{"compound": "3C-CSi", "space_group": "F-43m, No. 216", "system": "Hf-on-C substitution (HfC), q = 0, Hf displaced into an interstitial–vacancy-like geometry, n_def = 1 × 10²⁰ cm⁻³", "method": "r2SCAN + T-matrix and Boltzmann transport", "remark": "this method missed its lab check; may not be converged in the phonon mesh", "200 K lattice thermal conductivity [W/m-K]": 148, "400 K lattice thermal conductivity [W/m-K]": 108, "600 K lattice thermal conductivity [W/m-K]": 86.1}